| crystal | symmetry | system | method | remark | result |
|---|---|---|---|---|---|
| Ba₃SrAu₂O₄Cl₂ | Cm, monoclinic | - | SevenNet-l3i5 (machine-learned potential) | without LO-TO splitting | top zone-centre optical mode 537 cm-1 |
| MoZn₂Ga | P4/mmm, tetragonal | - | DFT (r2SCAN) | - | DOS within ~0.2 eV of E_F 0.587 states/eV per atom; mean magnitude of the group velocity on the Fermi surface 3.627 10⁵ m/s; polarization-averaged intraband plasma energy 4.880 eV; ab-plane unscreened plasma frequency 5.215 eV; unscreened plasma frequency along c 4.131 eV; ρ × λ (directional average) 12.53 10⁻¹⁶ Ω m² |
| La₄Sc | R3̄m, rhombohedral | at 2 GPa | DFT (PBEsol) | - | lowest zone-center optical phonon frequency (negative if imaginary) 27.32 cm-1 |
| Sc₂ZnAl | P4/mmm, tetragonal | - | DFT (LDA) | - | DOS within ~0.2 eV of E_F 0.653 states/eV per atom; mean magnitude of the group velocity on the Fermi surface 3.334 10⁵ m/s |